Calculations on the (131) surface of HfTi4N6 (space group C2/m) with r2SCAN yield a surface energy of 1.3 J/m2.

Calculations on Ba2SbH (space group R-3m) with r2SCAN+rVV10 yield a density of 5.05 g/cm³, an energy above competing phases of 202 meV/atom and a cohesive energy of 3.32 eV/atom.

With G₀W₀@r2SCAN (with r2SCAN's spin-orbit coupling added), we obtain for Rb2C2O4 (space group Pbam) a calculated least direct gap by G0W0 with spin-orbit coupling of 6.90 eV and a calculated excess of the least direct gap over the band gap by G0W0 with spin-orbit coupling of 0.00 eV.

With r2SCAN, we obtain for Ge8N16OSc24 (space group P-6m2, No. 187) (NSP calculation) a density of 4.67 g/cm³, a cohesive energy of 5.94 eV/atom and a states at Fermi level of 0.191 per eV per atom.

With PBEsol, we obtain for the nitrogen interstitial (N(i)) in CSiTi2 MAX phase (remark: sensitive to the k-mesh) a binding energy of one added N atom of 1.24 eV.

With r2SCAN, we obtain for Cu9Si2Sr(101) (space group I41/amd, No. 141) a surface energy of 1.3 J/m2.

With r2SCAN+rVV10, we obtain for copper antimony ditelluride (CuSbTe2) (space group Pnma, No. 62) a magnetic moment of 0.0 μB/atom.

Calculations on Ba9In3O2 (space group P-3m1) with r2SCAN+rVV10 yield a volume of 36 Å³/atom.

Calculations on trirutile-type magnesium bismuthate with HSE06 (on a learned potential's structures, which DFT didn't relax again where its forces were small, with any size correction from that potential's own relaxations, and in HSE06's lattice) yield a migration barrier for O by vacancies along the easiest path, by HSE06 of 0.85 eV.

With r2SCAN, we obtain for B3BeTaW3 (space group Pmm2, No. 25) a density of 14.89 g/cm³, an energy above competing phases of 11 meV/atom, a cohesive energy of 7.28 eV/atom and a states at Fermi level of 0.28 per eV per atom.

Calculations on zirconium tritelluride (ZrTe3) (space group P21/m, No. 11) with rev-vdW-DF2 yield an elongation of the equilibrium shape of 1.83, a flatness of the equilibrium shape of 1.85, a share of the equilibrium shape on its main form of face of 48 %, a mean surface energy of the equilibrium shape of 0.35 J/m², a formation energy of a 5 nm particle of -0.620 eV per atom and a sphericity of the equilibrium shape of 0.78.

Calculations on Cu3GeS4(110) (space group I-42m, No. 121) with r2SCAN yield a surface energy of 0.6 J/m2.

With r2SCAN, we obtain for the (210) surface of TiNbAs (space group Pnma) an adsorption energy of whole CH4 in r2SCAN of -0.16 eV.

Calculations on the (111) surface of ZrPd6Bi (space group Fm-3m) with r2SCAN yield a surface energy of 1.2 J/m2.

Calculations on O9Sc2Ti3 (space group C2/m, No. 12) (gap: HSE06, wavelength: 589, thickness: 500) with r2SCAN+rVV10 with independent particles and HSE06's gap yield a spread of the onset of absorption between polarisations of 0.38 eV, an absorption coefficient at 589 nm of 0.00 per μm, a limiting solar efficiency of a film 500 nm thick of 0.5 %, an electronic permittivity by independent particles of 5.19 and a Abbe number of 19.1.

With HSE06, we obtain for ZnBe2S3 (space group Fdd2) a calculated least direct gap of 4.10 eV.

With HSE06, we obtain for LuO40Sc15Sr16 (space group Cm, No. 8) a calculated band gap of 5.3 eV.

Calculations on Ni2RhZr(100) (space group P4/mmm, No. 123) with r2SCAN yield a surface energy of 2.5 J/m2.

With r2SCAN, we obtain for the (112) surface of TmAuGa2 (space group Cmcm) a surface energy of 1.1 J/m2.

With r2SCAN, we obtain for GdNi2P2 (space group I4/mmm, No. 139) a magnetic moment of 0.0 μB/atom.

Calculations on CoFe2Ga4 (space group C2/m, No. 12) with r2SCAN yield a largest atomic moment of 2.43 μB, a magnetisation of 0.00 T and a size of the spin polarisation at Fermi level of 0.00 %.

Calculations on Ni4O8Sr(01-12) (space group R-3m, No. 166) with r2SCAN+U yield a surface energy of 0.8 J/m2.

Calculations on LiNbO3-type zinc metastannate(01-12) (space group R3c, No. 161) with r2SCAN (remark: may be polar) yield a surface energy of 1.6 J/m2.

With r2SCAN, we obtain for rock-salt ScSe (space group Fm-3m) a surface energy of the lowest termination of the easiest face of 0.42 J/m² and a work function of the lowest termination of the easiest face of 3.08 eV.